Computed values

| Crystal | Symmetry | System | Theory | Result |
|---|---|---|---|---|
| AcCl$_3$ | P6$_3$/m, #176 | - | time-dependent LDA | energy loss at the strongest EEL peak by time-dependent density functional theory 24.8 eV |
| TiO(SO4) | Cmcm | element: O | r2SCAN | mean screening shift of the O 1s core level 2.30 eV |
| BaBe$_2$Cl$_6$ | C2, #5 | - | LDA | absorption length at 30.4 nm (TDDFT) 159.2 nm; absorption length at 58.4 nm (TDDFT) 7.9 nm; TDDFT reflectance at 30.4 nm 0.49 %; TDDFT reflectance at 58.4 nm 15.6 %; α⁻¹(30.4 nm)/α⁻¹(58.4 nm) 20.3 |
| CdBi$_2$Se | P6$_3$/mmc, #194 | - | r²SCAN+rVV10 | magnetization M 0.0 μB per atom |